DFT results

When oxygen interstitial (O_i) in amorphous InGaZnO4 (at a site where it rests at charge 0 as a peroxide ion, with O bonded to Ga at 2.04 Å, Zn at 2.16 Å, In at 2.27 Å, and O bonded to Ga at 2.06 Å, Ga at 2.15 Å, In at 2.42 Å, Fermi level at the conduction band minimum, against ½O2) is calculated with DD-PBE0 (remark: a learned potential made the glass; not checked against measurements, and a related check on crystals missed; a single hole may be bound too weakly; one site in one model), the E_f (q = -1) is -0.11 eV.
We ran DFT-LDA on wurtzite AlN with In on 8.33% of the cation sites ((0001) film at -3% biaxial strain, one quasi-random Al44In4N48 cell) (remark: the same calculation in r2SCAN+rVV10 missed its lab check) and found that its k_t² is 3.0 %.
When the C-Cu pair (C_{Si}–Cu_{i}) in quartz (SiO2) (P3_221) (charge +2, spin 1/2, about C1 symmetry, nucleus: Cu with 3 O at 1.80 to 2.14 Å and 1 Si at 2.61 Å, part of the defect and with the most spin) is calculated with HSE06 hybrid DFT (remark: not checked against measurements), the ⁶³Cu quadrupole coupling constant C_Q is 56.0 MHz and the quadrupole asymmetry parameter is 0.86.
We ran r²SCAN+rVV10 on a surface Si atom (bonded to 3 Si, and to O of the adsorbate; 0.5 Å below the adsorbate-free surface's top heavy atom) beside intact adsorbed MeOH on adsorbate-free Si(100) with buckled Si-Si dimers in a p(2×2) arrangement (surface coverage 0.85 nm⁻²) and found that its shortest Si–Si bond length is 2.35 Å, its maximum Si–Si bond length is 2.39 Å and its substrate–adsorbate bond distance d(Si–O) is 1.90 Å.